Computed values

Crystal; Symmetry; Case; Method; Remark; Calculated energy gap [eV]
tetragonal LiCu2BiS4; I-42m; -1.5% biaxial strain parallel to (001); r2SCAN; -; 0.00
monoclinic MnSnS4; P2/m; under +1.5% shear between [010] and [001]; HSE06; doubtful; 0.43